Hf6Te3Se (space group #38) was studied in optB88-vdW (remark: doubtful: it includes the strain energy of another functional's geometry), where its mixing enthalpy with respect to I4/mmm Hf3Te2 and I4/mmm Hf3Se2 equals 5.409 meV/atom. Within r²SCAN+D3(BJ)-ATM, sodium lutetium ruthenium hydride (NaLuRuH6) (space group #216) is found to have a total (electronic + ionic) dielectric constant of 12.1. Within PBEsol, Ti2ZnN (space group P63/mmc) (+1.2% uniaxial strain along [1-100]) is found to have a computed E_gap of 0.00 eV. HgN2 (space group C2/m) was studied in r²SCAN, where its m_e* equals 0.21 m₀. barium nickel silver nitride (Ba2NiAgN) (space group #123) was studied in PBEsol, where its electronic DOS in a window of about ±0.2 eV centered on the Fermi energy equals 0.505 states/eV per atom, its Hill-averaged shear modulus G_H equals 29.14 GPa, its VRH Young's modulus equals 75.26 GPa, its c11 equals 101.3 GPa, its c12 equals 25.20 GPa and its c13 equals 27.70 GPa. Within r²SCAN, yttrium niobium oxide (YNbO4) (space group #13) is found to have a total (electronic + ionic) dielectric constant of 16.6. lutetium platinum silicide (LuPt2Si2) (space group #139) was studied in HSE06, where its enthalpy of formation equals -1.10 eV/atom. Within WC, calcium indium oxide (CaIn2O4) (space group #227) is found to have a m_e* of 0.30 m₀. ScIrCu intermetallic (space group #63) was studied in HSE06, where its volume per atom equals 16.1 Å³ per atom. Within PBEsol, KSr2Ca3 intermetallic (space group #123) is found to have a c33 of 16.91 GPa, a c44 of 10.04 GPa, a ħω_p,c of 2.159 eV, a directionally averaged resistivity–mean free path product of 28.75 10⁻¹⁶ Ω m², a c-axis resistivity–mean free path product of 35.03 10⁻¹⁶ Ω m² and an isotropic Poisson ratio (VRH) of 0.276. Within LDA, zirconium arsenide (Zr2As) (space group #139) (-1% [001] uniaxial strain) is found to have an electronic DOS in a window of about ±0.2 eV centered on the Fermi energy of 0.621 states/eV per atom. Within GW (G₀W₀@HSE06), rubidium magnesium silver telluride (RbMgAgTe2) (space group #119) (+1% [001] uniaxial strain) is found to have a computed minimum direct band gap of 2.831 eV. Within HSE06, HfFeCoGa (space group F-43m) is found to have a volume per atom of 13.2 Å³ per atom. NiAlIn (space group F-43m) was studied in MS1, where its volume per atom equals 17.1 Å³ per atom. CdHg3Se3Te (space group #8) was studied in WC, where its computed E_gap equals 0.00 eV. Within PBEsol, strontium magnesium copper silicide (SrMgCu2Si2) (space group #164) is found to have an electronic DOS in a window of about ±0.2 eV centered on the Fermi energy of 0.397 states/eV per atom, a Hill-averaged shear modulus G_H of 52.93 GPa, a VRH Young's modulus of 129.3 GPa, a c11 of 183.8 GPa, a c12 of 46.27 GPa and a c13 of 35.77 GPa.